Calculated properties

The (110) surface of AuAgCu2 (space group Pmmm) (8.8 Å film) was studied in r2SCAN+SOC, where its work function equals 4.82 eV.
Within PBEsol, the (100) face of ZrPd$_7$As$_2$ (space group I4/mmm) (4.0 Å thin film) is found to have a work function of 4.66 eV.
The (0001) surface of MgNi3 (space group P63/mmc) (6.2 Å film) was studied in r2SCAN, where its work function equals 4.33 eV.
The (110) face of W$_4$Mo$_5$ (space group I4/mmm) (6.7 Å thin film) was studied in SOGGA, where its work function equals 4.78 eV.